{"compound": "ScTaO4", "space_group": "P21", "method": "PBEsol", "calculated Eg (direct) [eV]": 3.156}
{"compound": "TiBr4", "space_group": "C2/c", "system": "+1.2% biaxial strain in the (001) plane", "method": "PBE", "calculated Eg (direct) [eV]": 1.791}
{"compound": "Si2C3", "space_group": "I-4m2", "system": "+2.4% uniaxial strain along [001]", "method": "HSE06", "calculated Eg (direct) [eV]": 2.666}
{"compound": "1T-hafnium disulfide", "system": "[1-100]–[0001] shear strain: +2.25%", "method": "LDA", "calculated Eg (direct) [eV]": 1.651}
{"compound": "ideal beta-cristobalite germanium dioxide", "system": "-1% biaxial strain parallel to (110)", "method": "HSE06@PBE", "calculated Eg (direct) [eV]": 4.471, "experiment": "unstrained GeO2 (rutile, P42/mnm): band gap = 4.6 eV"}
{"compound": "SnO", "space_group": "Pmn21", "system": "-2% uniaxial strain along [001]", "method": "HSE06+D3(BJ)", "calculated Eg (direct) [eV]": 2.636, "experiment": "unstrained SnO (P4/nmm): smallest direct gap = 2.27 eV"}
{"compound": "Ge1 Hf3 O8", "space_group": "Cmmm", "method": "HSE06@PBE", "calculated Eg (direct) [eV]": 2.861}
{"compound": "In3AlN4", "space_group": "C2/m", "system": "+2% uniaxial strain along [010], other dimensions held", "method": "PBE", "calculated Eg (direct) [eV]": 0.550}
{"compound": "bismuth trifluoride", "space_group": "Fm-3m", "method": "PBEsol", "calculated Eg (direct) [eV]": 4.223}
{"compound": "ordered Ge0.5Si0.5O2", "space_group": "P-42_1m", "method": "GW (G0W0 from PBE)", "calculated Eg (direct) [eV]": 4.975}
{"compound": "ordered Hf0.5Zr0.5Se2", "space_group": "P-4m2", "method": "PBE0@PBE", "calculated Eg (direct) [eV]": 1.963}
{"compound": "Br6 Mg2 Sn1", "system": "freestanding sheet, in-plane εxx = εyy = +3%", "method": "HSE06@PBE", "calculated Eg (direct) [eV]": 3.929}
{"compound": "Al1 As2 Ga2 P1", "space_group": "I-4m2", "system": "-2.4% biaxial strain parallel to (100)", "method": "HSE06@PBE", "calculated Eg (direct) [eV]": 1.843}
{"compound": "LiNbS3", "space_group": "R3c", "system": "-3% biaxial strain in the (0001) plane", "method": "PBE0@PBE", "calculated Eg (direct) [eV]": 2.511}
{"compound": "Mg2STe", "space_group": "P3m1", "system": "-2% biaxial strain in the (0001) plane", "method": "HSEsol", "calculated Eg (direct) [eV]": 2.180}
{"compound": "Lu4 O12 Ti3", "space_group": "R-3", "system": "-1% biaxial strain parallel to (0001)", "method": "PBE0", "calculated Eg (direct) [eV]": 5.188}